crystal & symmetry & system & functional & result & expt. \\
\hline
zinc-blende GaN & F-43m & no spin & r2SCAN meta-GGA & ρ$_{calc}$ 6.09 g cm⁻³; cohesive energy 4.43 eV per atom & GaN (wurtzite, P63mc): cohesive energy 4.48 eV per atom; GaN (zincblende, F-43m): density 6.095 g/cm³ \\
TaAlB (tantalum aluminum boride) & Cmcm, orthorhombic & - & r2SCAN meta-GGA & formation energy -0.55 eV per atom & - \\
ordered AlSb$_{0.5}$P$_{0.5}$ & P-4m2, tetragonal & - & r2SCAN+rVV10 & bulk modulus K 71 GPa & - \\
Sc$_{3}$AlB (scandium aluminum boride) & Pm-3m, cubic & - & r2SCAN meta-GGA & net magnetic moment μ 0.00 μB/atom & - \\
Nb$_{2}$Se$_{2}$S & P2$_{1}$/m, monoclinic & - & r2SCAN meta-GGA & ρ$_{calc}$ 6.28 g cm⁻³; formation energy ΔE$_{cp}$ relative to the most competing phases 38 meV/atom; cohesive energy 5.28 eV per atom; density of states at the Fermi energy 0.37 per eV per atom & - \\
Mn3GeC & Pm-3m & - & r2SCAN meta-GGA & net magnetic moment μ 0.00 μB/atom & - \\
Zn$_{2}$HfO$_{4}$ (zinc hafnium oxide) & C2/m, monoclinic & - & DD-r2SCANH with spin-orbit coupling & calculated energy gap 5.66 eV & - \\
(10-1) intermetallic Ti$_{3}$Nb$_{2}$Mo surface & P2$_{1}$/m, monoclinic & - & r2SCAN meta-GGA & surface energy σ 2.16 J/m^2 & - \\
In$_{8}$Ag$_{8}$NTe$_{15}$ & C2, monoclinic & - & r2SCAN meta-GGA & average volume per atom 32.4 Å^3/atom & - \\
LiSrN (lithium strontium nitride) & Pnma, orthorhombic & - & r2SCAN meta-GGA & formation energy -0.61 eV per atom & - \\
Ti$_{6}$Ni$_{16}$Si$_{7}$ (titanium nickel silicide) & Fm-3m, cubic & (100)-oriented surface, nonmagnetic calculation & r2SCAN meta-GGA & surface energy σ 2.66 J/m^2 & - \\
BiScSe$_{3}$ (bismuth scandium selenide) & P2$_{1}$/m, monoclinic & - & r2SCAN+rVV10 & ρ$_{calc}$ 5.95 g cm⁻³; formation energy ΔE$_{cp}$ relative to the most competing phases 35 meV/atom; cohesive energy 4.15 eV per atom & - \\